DFT results

When the aqueous cleavage of the Ge-Ge bond of GeH(GeH3)(OH)-GeH3 (a cluster model of germanium) by HF with H3O⁺ (3 additional explicit water molecules, 1 M preassociated etchant, associative pathway) is calculated with LC-ωPBE-D3(BJ)/SMD//B3LYP-D4 (remark: this method missed its lab check; in ωB97M-V/SMD it lies below a neighboring minimum, so is no barrier from that side), the Gibbs free energy of TS3 (H transfer) relative to the separated reactants at 25 °C is 154.8 kJ/mol.

When F on C's site next to P on C's site in 4H-SiC in P63mc (4H polytype, charge +1, spin 1/2, on the quasi-cubic site of C and the quasi-cubic site of C, about C1 symmetry, nucleus: Si with 4 C at 1.87 to 1.90 Å, 2.98 Å from the atom with the most spin) is calculated with DD-PBE0 on HSE06 geometries (remark: the isotropic part lacks core polarization), the ²⁹Si isotropic hyperfine coupling constant is -22.9 MHz and the ²⁹Si anisotropic hyperfine parameter b (with A∥ = a + 2b) is -1.06 MHz.